DFT results

AlGaIn2S6 [#187] by MACE-MPA-0+D3(BJ) (machine-learned potential) → formation enthalpy -0.76 eV/atom
Sr2NbTiO6 [P4/mmm] by r2SCAN meta-GGA → D(E) averaged from about 0.2 eV below to about 0.2 eV above E$_F$ 0.219 states/eV per atom
PbCoH$_3$ [Cmcm, orthorhombic], at p = 2 GPa by rVV10 → calculated VBM–CBM gap 0.00 eV
BiScO$_2$S [I4mm, tetragonal] by MACE-MPA-0 (machine-learned potential) → volume 15.9 Å³ per atom
Al$_6$N$_5$P [P3m1, trigonal], (0001) biaxial strain, ε = +2% by RPBE → D(E) averaged from about 0.4 eV below to about 0.4 eV above E$_F$ 0.044 states/eV per atom
WTaS$_2$Se$_2$ [P3m1, trigonal] by DFT-LDA (remark: doubtful: it includes the strain energy of another functional's geometry) → formation enthalpy -0.91 eV/atom
Hf$_2$Se$_3$S, 2D sheet by DFT (PBEsol) → ionization potential 5.57 eV
Al$_2$PSb [R3m, rhombohedral], (0001) biaxial strain, ε = +1% by r²SCAN+rVV10 → calculated minimum direct band gap 0.774 eV